DFT results

1. Pd<sub>6</sub>ZrLa (P4/mmm, #123): MACE-MPA-0 (machine-learned potential) lowest zone-center optical phonon frequency (negative if imaginary) 80.63 1/cm
2. PtCo<sub>3</sub>Fe (P2<sub>1</sub>/m, #11): PET-OMat-S (machine-learned potential) lowest zone-center optical phonon frequency (negative if imaginary) 98.70 1/cm
3. Co<sub>3</sub>Fe<sub>2</sub>Mn<sub>2</sub> (Cm, #8): MEAM (force field) lowest zone-center optical phonon frequency (negative if imaginary) 62.15 1/cm
4. Al<sub>2</sub>W<sub>5</sub>Ti (P-4m2, #115): PBEsol lowest zone-center optical phonon frequency (negative if imaginary) 106.7 1/cm
5. gray arsenic (R-3m, #166): PBEsol+D3(BJ) lowest zone-center optical phonon frequency (negative if imaginary) 154.0 1/cm
6. GaInS<sub>2</sub>Se (Cm, #8): PET-OMat-S (machine-learned potential) lowest zone-center optical phonon frequency (negative if imaginary) 37.65 1/cm
7. NiPd<sub>2</sub>Co<sub>2</sub> (I4mm, #107): EAM (force field) lowest zone-center optical phonon frequency (negative if imaginary) 97.80 1/cm
8. germanium carbide (GeC) (P6<sub>3</sub>/mmc, #194), under uniaxial strain of -1.2% in the [0001] direction: vdW-DF2 lowest zone-center optical phonon frequency (negative if imaginary) 37.60 1/cm
9. AlIn<sub>2</sub>B<sub>2</sub>N<sub>5</sub> (R3m, #160): PET-OMat-S (machine-learned potential) lowest zone-center optical phonon frequency (negative if imaginary) 26.40 1/cm
10. AlZnCoBa (R3m, #160): SevenNet-0 (machine-learned potential) lowest zone-center optical phonon frequency (negative if imaginary) 69.05 1/cm
11. Co<sub>4</sub>Hf<sub>3</sub>Ge<sub>4</sub> (Immm, #71): PBEsol lowest zone-center optical phonon frequency (negative if imaginary) 78.23 1/cm
12. BaSr2CdTe4 (P2/m): PBEsol lowest zone-center optical phonon frequency (negative if imaginary) -37.26 1/cm
13. C28H18N2O2 (P21/c), at 4.5 GPa: rVV10 lowest zone-center optical phonon frequency (negative if imaginary) 25.86 1/cm
14. SnCuSr (P6<sub>3</sub>/mmc, #194): PET-OMAD-S (machine-learned potential) lowest zone-center optical phonon frequency (negative if imaginary) 53.81 1/cm
15. MgPd<sub>5</sub> (C2/m, #12): PBEsol lowest zone-center optical phonon frequency (negative if imaginary) 106.2 1/cm
16. BeMgLi<sub>2</sub>N<sub>2</sub> (R3m, #160): PET-OMat-S (machine-learned potential) lowest zone-center optical phonon frequency (negative if imaginary) 231.1 1/cm
17. LiO2Br (P42/ncm): rev-vdW-DF2 lowest zone-center optical phonon frequency (negative if imaginary) 72.78 1/cm
18. Li3PtPd8 (R-3m): PET-OMAD-S (machine-learned potential) lowest zone-center optical phonon frequency (negative if imaginary) 26.83 1/cm
19. MnNb<sub>2</sub> (P-3m1, #164): PET-OMat-S (machine-learned potential) lowest zone-center optical phonon frequency (negative if imaginary) 172.4 1/cm
20. Ti3Fe4Ga (P4/mmm): PET-OMat-S (machine-learned potential) lowest zone-center optical phonon frequency (negative if imaginary) 92.37 1/cm
21. Sn<sub>3</sub>In<sub>3</sub>Au<sub>4</sub> (P2/c, #13): PET-OMat-S (machine-learned potential) lowest zone-center optical phonon frequency (negative if imaginary) 16.83 1/cm
22. TaCsCl<sub>3</sub> (P6<sub>3</sub>/mmc, #194): PET-OMat-S (machine-learned potential) lowest zone-center optical phonon frequency (negative if imaginary) -125.1 1/cm
23. PdPtRu<sub>6</sub> (Fm-3m, #225): PET-OMat-S (machine-learned potential) lowest zone-center optical phonon frequency (negative if imaginary) 75.86 1/cm
24. Fe3Pd4 (C2/m): PBEsol lowest zone-center optical phonon frequency (negative if imaginary) 103.5 1/cm